Computed values

We ran DFT-r2SCAN on the (1 -1 3) face of triclinic niobium sulfide (Nb3S5) (space group P1) (top layer S (out of 5 S), then 5 Nb) and found that its work function is 5.0 eV.
When tetragonal Mo2B(0 0 1) surface (top layer B, then 2 Mo) is calculated with DFT-r2SCAN, the work function is 5.1 eV.
When the (10-11) face of rhombohedral tin phosphide (Sn4P3) (space group R-3m) (top layer Sn, then P and P) is calculated with DFT-r2SCAN, the work function is 4.6 eV.
We ran DFT-r2SCAN on tetragonal Ce3Ni2B2N3(1 0 1) surface (space group I4/mmm) (top layer Ce, then Ni) and found that its work function is 3.0 eV.
When the (011) surface of TiW (space group Amm2) (ending in half a plane of Ti over TiW) is calculated with DFT-r2SCAN, the work function is 3.6 eV.
When the (001) surface of CaPtGa2 (space group Cmcm) (ending in Ga over CaPt) is calculated with DFT-r2SCAN, the work function is 4.2 eV.
When the (10-1) surface of LaY5Sb6 (space group C2/m) (ending in LaY5Sb6 over LaY5Sb6) is calculated with r2SCAN+rVV10, the work function is 4.1 eV.
When the (11-20) surface of Y2Co17 (space group R-3m) (ending in Y2Co5 over 2 Co) is calculated with DFT-r2SCAN, the work function is 3.7 eV.
We ran DFT-r2SCAN on cubic intermetallic PrNi4Cd(1 0 0) surface (space group F-43m) (top layer Cd, then 2 Ni) and found that its work function is 4.2 eV.
When the (0001) surface of SrPd5 (space group P6/mmm) (ending in SrPd2 over 3 Pd) is calculated with DFT-r2SCAN, the work function is 3.8 eV.
When the (1 0 -1) face of monoclinic lanthanum iridium oxide (La6Ir2O) (space group P21/c) (top layer Ir, then La) is calculated with DFT-r2SCAN, the work function is 3.0 eV.
We ran DFT-r2SCAN on orthorhombic Ba4Y2Cu5FeO14(0 1 0) surface (space group Cmmm) (top layer 2 Ba, then 2 O) and found that its work function is 1.5 eV.
We ran DFT-r2SCAN on the (100) surface of CuMnCr4Se8 (space group F-43m) (ending in Cu over 2 Se) and found that its work function is 5.5 eV.
When the (100) surface of Zr4Co2In4Sn (space group P2/m) (ending in half a plane of Sn over In) is calculated with DFT-r2SCAN, the work function is 4.6 eV.
We ran DFT-r2SCAN on the (011) surface of La3Pd5Si (space group Imma) (ending in 2 Pd over LaPd2) and found that its work function is 3.9 eV.
When the (110) surface of Ca2Ir2O7 (space group Fd-3m) (ending in 2 O over CaIr) is calculated with DFT-r2SCAN, the work function is 4.9 eV.